DFT results

Compound, Symmetry, Theory, Mean Cs–neighbor distance (10 nearest neighbors) [Å], Mean K–neighbor distance (10 nearest neighbors) [Å]
monoclinic KCsAs2F8, C2, DFT-r2SCAN, 3.188, 3.003